electron-induced dipolar dissociation of gaseous NH2Cl into Cl⁻ and NH2⁺ | PBE0-D3(BJ)//ωB97X-D3(BJ) (remark: not checked against measurements) | thermodynamic threshold (T = 0 K) 10.14 eV
electron-induced dipolar dissociation of gaseous SiFBr3 into Br⁻ and SiFBr2⁺ | B2GP-PLYP-D3(BJ)//ωB97X-D3(BJ) (remark: not checked against measurements) | thermodynamic threshold (T = 0 K) 8.52 eV
electron-induced breakup of a free Au(OH) molecule into atomic gold, the OH⁺ cation and 2 outgoing electrons | PBE0-D3(BJ)//ωB97X-D3(BJ) (remark: not checked against measurements) | thermodynamic threshold (T = 0 K) 15.20 eV
gas-phase dissociative electron attachment e⁻ + Zn(MeCp)2 → Zn(MeCp)⁻ (rearranged) + MeCp | r²SCAN-D4//ωB97X-D3(BJ) (remark: not checked against measurements) | thermodynamic threshold (T = 0 K) 0.63 eV